{"compound": "BaTbAgS₃", "space_group": "C2/m", "method": "r2SCAN+rVV10", "Pugh's ratio B/G": 2.06, "v_l [km/s]": 4.33, "transverse acoustic velocity [km/s]": 2.35, "average elastic wave velocity v_m [km/s]": 2.62, "Debye temperature T_D [K]": 269, "κ_min [W/m-K]": 0.60}
{"compound": "Cr2Ti7O17", "space_group": "P-1", "method": "r2SCAN+U", "Pugh's ratio B/G": 1.87, "v_l [km/s]": 9.11, "transverse acoustic velocity [km/s]": 5.09, "average elastic wave velocity v_m [km/s]": 5.67, "Debye temperature T_D [K]": 773, "κ_min [W/m-K]": 2.3}
{"compound": "InZr4S8", "space_group": "F-43m", "method": "r2SCAN", "remark": "metallic, and in good metals electrons carry most of the heat", "Pugh's ratio B/G": 2.19, "v_l [km/s]": 4.47, "transverse acoustic velocity [km/s]": 2.38, "average elastic wave velocity v_m [km/s]": 2.66, "Debye temperature T_D [K]": 278, "κ_min [W/m-K]": 0.63}
{"compound": "TbAuGe", "space_group": "P6₃mc", "method": "r2SCAN", "remark": "metallic, and in good metals electrons carry most of the heat", "Pugh's ratio B/G": 2.05, "v_l [km/s]": 3.87, "transverse acoustic velocity [km/s]": 2.10, "average elastic wave velocity v_m [km/s]": 2.35, "Debye temperature T_D [K]": 253, "κ_min [W/m-K]": 0.59}